First-principles data

BaSrZrTiO6 [F-43m, no. 216]; PBE+U; V/N: 13.7 Å3/atom